Calculated properties

cubic ZrNbAl4 (F-43m, #216), Hf_Zr center, 1 in every 4 substituted | r2SCAN+SOC | density of states N(E) averaged over approximately E_F ± 0.4 eV 0.401 states/eV per atom
tetragonal La2Pd5Ge2 (P4/mmm, #123), neutral V_La center (12-fold site), 36-atom host supercell | BEEF-vdW | density of states N(E) averaged over approximately E_F ± 0.4 eV 0.539 states/eV per atom
rhombohedral Sc4Pt3Ag (R-3m, #166) | WC | density of states N(E) averaged over approximately E_F ± 0.4 eV 0.718 states/eV per atom
Ti4C3O (Cmmm), neutral Ti vacancy (next to 4 C and 2 O), 32-atom cell | PBEsol | density of states N(E) averaged over approximately E_F ± 0.4 eV 0.266 states/eV per atom
tetragonal Sc2RhIn8 (P4/mmm, #123), neutral V_In center (site 1 of 3), 33-atom host supercell | r²SCAN | density of states N(E) averaged over approximately E_F ± 0.4 eV 0.356 states/eV per atom
tetragonal CaTiNbIr2 (I-4m2, #119), Hf_Ca center, 1 in every 5 substituted | HSE12s | density of states N(E) averaged over approximately E_F ± 0.4 eV 0.515 states/eV per atom
tetragonal CoPtNi6 (P4/mmm, #123), neutral V_Pt center, 32-atom host supercell | r²SCAN | density of states N(E) averaged over approximately E_F ± 0.4 eV 1.089 states/eV per atom | spin polarization near E_F -72.87 % | total spin moment per cell 26.3 Bohr magnetons | largest on-site spin moment 2.052 Bohr magnetons
orthorhombic La3Ru (Pnma, #62), Zr_La center (site 1 of 2), doped with 4.17% zirconium | optPBE-vdW | density of states N(E) averaged over approximately E_F ± 0.4 eV 1.212 states/eV per atom
hexagonal CaHfCu4Al2 (P-6m2, #187), neutral V_Hf center, 32-atom host supercell | r2SCAN+SOC | density of states N(E) averaged over approximately E_F ± 0.4 eV 0.415 states/eV per atom
monoclinic GeSbTe3 (Cm, #8) | N12 | density of states N(E) averaged over approximately E_F ± 0.4 eV 0.545 states/eV per atom
tetragonal WPtAl (I-4m2, #119), Ge_Al center (next to 6 Pt and 6 W), 1 in every 8 substituted | r2SCAN+D3(BJ)-ATM | density of states N(E) averaged over approximately E_F ± 0.4 eV 0.437 states/eV per atom
orthorhombic Y4PtCu3 (Pmm2, #25) | PBEsol | density of states N(E) averaged over approximately E_F ± 0.4 eV 0.758 states/eV per atom | VRH shear modulus G 25.08 GPa | E_VRH 68.27 GPa | ν_H 0.361 | polycrystalline longitudinal sound velocity 3.970 km s⁻¹ | transverse wave speed c_T in a polycrystalline solid 1.850 km s⁻¹